Q: What does DFT-LDA give for antipolar orthorhombic (Pbca) ZrO2 with S on 3.12% of the anion sites (stress-free, Zr32O62S2 cell) (remark: not checked against measurements)?
A: The min(apc, bpc, cpc) is 5.012 angstrom, the intermediate pseudocubic lattice parameter is 5.052 angstrom and the largest of the three pseudocubic cell lengths is 5.252 angstrom.

Task: estimate the DFT (PBEsol) result for polar orthorhombic Hf0.5Zr0.5O2 (No. 29) with 3.12% of the anions replaced by N and 1.56% of the O sites vacant to balance charge (lattice-matched to the polar phase's (111) plane under -2% biaxial strain, own minimum-energy orientation, cation disorder from a single Hf16Zr16O61N2 SQS) (remark: not checked against measurements).
Answer: min(apc, bpc, cpc) 5.013 angstrom, intermediate pseudocubic lattice parameter 5.038 angstrom and largest of the three pseudocubic cell lengths 5.200 angstrom

Q: What does DFT (PBEsol) give for antipolar Pbca-ZrO2 with 6.25% of the host cations replaced by indium and 1.56% of the oxygen sites left vacant to compensate (lattice-matched to the polar phase's (111) plane under +2% biaxial strain, own minimum-energy orientation, cation disorder from a single Zr30In2O63 SQS) (remark: not checked against measurements)?
A: The min(apc, bpc, cpc) is 5.080 angstrom, the intermediate pseudocubic lattice parameter is 5.137 angstrom and the largest of the three pseudocubic cell lengths is 5.286 angstrom.

Q: What does r²SCAN+rVV10 give for tetragonal (P42/nmc) Hf0.5Zr0.5O2 with S on 1.56% of the anion sites (zero pressure, one Hf16Zr16O63S SQS) (remark: not checked against measurements)?
A: The min(apc, bpc, cpc) is 5.093 angstrom, the intermediate pseudocubic lattice parameter is 5.095 angstrom and the largest of the three pseudocubic cell lengths is 5.241 angstrom.

Task: estimate the r2SCAN meta-GGA result for Sr-substituted polar orthorhombic Hf0.5Zr0.5O2 with Sr on 3.12% of cation sites and 1.56% of the O sites vacant to compensate it (lattice-matched to the polar phase's (001) plane under -1% biaxial strain, own minimum-energy orientation, cation disorder from a single Zr16Hf15SrO63 SQS) (remark: not checked against measurements).
Answer: min(apc, bpc, cpc) 5.007 angstrom, intermediate pseudocubic lattice parameter 5.135 angstrom and largest of the three pseudocubic cell lengths 5.225 angstrom

Task: estimate the DFT-LDA result for antipolar Pbca HfO2 co-doped with 3.12% Y on the cation sublattice and 1.56% H on the anion sublattice (zero pressure, one Hf31YO63H SQS) (remark: not checked against measurements).
Answer: min(apc, bpc, cpc) 4.957 angstrom, intermediate pseudocubic lattice parameter 5.011 angstrom and largest of the three pseudocubic cell lengths 5.180 angstrom

Q: What does r²SCAN+rVV10 give for antipolar orthorhombic Pbca HfO2 with cation fractions of 6.25% aluminum and 6.25% niobium (lattice-matched to the polar phase's (001) plane under -2% biaxial strain, own minimum-energy orientation, cation disorder from a single Hf28Al2Nb2O64 SQS) (remark: not checked against measurements)?
A: The min(apc, bpc, cpc) is 4.879 angstrom, the intermediate pseudocubic lattice parameter is 5.130 angstrom and the largest of the three pseudocubic cell lengths is 5.190 angstrom.

Q: What does DFT (PBEsol) give for antipolar Pbca-ZrO2 with 6.25% of the host cations replaced by erbium and 1.56% of the oxygen sites left vacant to compensate (lattice-matched to the polar phase's (001) plane under 0% biaxial strain, own minimum-energy orientation, cation disorder from a single Zr30Er2O63 SQS) (remark: not checked against measurements)?
A: The min(apc, bpc, cpc) is 5.047 angstrom, the intermediate pseudocubic lattice parameter is 5.064 angstrom and the largest of the three pseudocubic cell lengths is 5.265 angstrom.

Task: estimate the r2SCAN meta-GGA result for cerium-doped Hf0.5Zr0.5O2 in the polar Pca2_1 phase, Ce on 6.25% of cation sites (lattice-matched to the polar phase's (001) plane under +3% biaxial strain, own minimum-energy orientation, cation disorder from a single Hf15Zr15Ce2O64 SQS) (remark: not checked against measurements).
Answer: min(apc, bpc, cpc) 4.998 angstrom, intermediate pseudocubic lattice parameter 5.231 angstrom and largest of the three pseudocubic cell lengths 5.445 angstrom

Q: What does r2SCAN meta-GGA give for polar orthorhombic (Pca21) ZrO2 with La on 12.5% of the cation sites and compensating vacancies on 3.12% of the O sites (clamped to the polar phase's (001) plane at 0% biaxial strain, in its own lowest orientation, one quasi-random Zr28La4O62 cell) (remark: not checked against measurements; the best-oriented polar phase is strongly distorted)?
A: The min(apc, bpc, cpc) is 5.150 angstrom, the intermediate pseudocubic lattice parameter is 5.208 angstrom and the largest of the three pseudocubic cell lengths is 5.296 angstrom.

Task: estimate the DFT (PBEsol) result for polar o-phase (Pca21) Hf0.5Zr0.5O2 containing uncompensated O vacancies at a site concentration of 1.56% (lattice-matched to the polar phase's (111) plane under 0% biaxial strain, own minimum-energy orientation, cation disorder from a single Hf16Zr16O63 SQS) (remark: not checked against measurements).
Answer: min(apc, bpc, cpc) 5.037 angstrom, intermediate pseudocubic lattice parameter 5.048 angstrom and largest of the three pseudocubic cell lengths 5.240 angstrom

Task: estimate the r2SCAN meta-GGA result for antipolar Pbca-HfO2 with 6.25% of the host cations replaced by yttrium and 1.56% of the oxygen sites left vacant to compensate (lattice-matched to the polar phase's (001) plane under +2% biaxial strain, own minimum-energy orientation, cation disorder from a single Hf30Y2O63 SQS) (remark: not checked against measurements).
Answer: min(apc, bpc, cpc) 4.965 angstrom, intermediate pseudocubic lattice parameter 5.147 angstrom and largest of the three pseudocubic cell lengths 5.366 angstrom